Calculated properties

compound & space group & system & method & remark & result \\
\hline
cubic palladium diselenide (PdSe$_2$) & Pa$\bar{3}$ & (010) surface plane, d$_{slab}$ = 6.3 Å & PET-OMat-S (machine-learned potential) & - & surface energy 0.18 J/m² \\
1T-titanium diselenide & P$\bar{3}$m1 & substitutional scandium impurity at the titanium site, -3.6% biaxial strain in the (0001) plane, 1/9 doping & DFT (r2SCAN) & doubtful: it includes the strain energy of another functional's geometry & ΔE$_{sub}$ -0.12 eV \\